Calculated properties

* boron nitride in #216, O–S defect pair (ON–SN), charge +1, spin 1/2, about Cs symmetry, nucleus: N with 4 B at 1.55 to 1.57 Å, 3.68 Å from the atom with the most spin, mean of 2 alike: hybrid DFT (HSE06) (remark: this charge is never the stable one) isotropic ¹⁴N hyperfine coupling a 9.39 MHz, axial ¹⁴N hyperfine coupling b (A∥ = a + 2b) 0.39 MHz, quadrupole coupling eQVzz/h of ¹⁴N -0.18 MHz, field-gradient asymmetry η 0.22, net spin on the atom (in its Voronoi cell) 0.009 electrons, net s spin on the atom (in its PAW sphere) 0.003 electrons
* wurtzite AlN in P63mc, Be on Al's site next to Mg on Al's site, charge -1, spin 1/2, about Cs symmetry, nucleus: N with 4 Al at 1.88 to 1.90 Å, 2.92 Å from the atom with the most spin, mean of 2 alike: PBEsol on HSE06 geometries isotropic ¹⁴N hyperfine coupling a 0.99 MHz, axial ¹⁴N hyperfine coupling b (A∥ = a + 2b) 1.97 MHz, net spin on the atom (in its Voronoi cell) 0.036 electrons
* gallium nitride, W interstitial (W$_\text{i}$), charge +1, spin 1/2, about Cs symmetry, nucleus: N with 3 Ga at 1.96 to 2.00 Å and 1 W at 2.15 Å, 2.15 Å from the atom with the most spin, mean of 2 alike: hybrid DFT (HSE06) isotropic ¹⁴N hyperfine coupling a 4.09 MHz, axial ¹⁴N hyperfine coupling b (A∥ = a + 2b) 3.42 MHz, quadrupole coupling eQVzz/h of ¹⁴N -0.91 MHz, field-gradient asymmetry η 0.39, net spin on the atom (in its Voronoi cell) 0.066 electrons, net s spin on the atom (in its PAW sphere) 0.002 electrons
* β-silicon nitride, substitutional Re on the Si site (ReSi), charge 0, spin 1/2, about Cs symmetry, nucleus: N with 2 Si at 1.72 Å and 1 Re at 2.04 Å, 2.04 Å from the atom with the most spin: PBEsol on HSE06 geometries isotropic ¹⁴N hyperfine coupling a -5.25 MHz, axial ¹⁴N hyperfine coupling b (A∥ = a + 2b) 0.94 MHz, quadrupole coupling eQVzz/h of ¹⁴N -2.26 MHz, net spin on the atom (in its Voronoi cell) 0.037 electrons